TiAuIn (#216), temperature: 600, bands: hse06, carriers: electrons, doping: 19 by strained cells' levels (r2SCAN, without spin-orbit coupling) => electron deformation potential 0.9 eV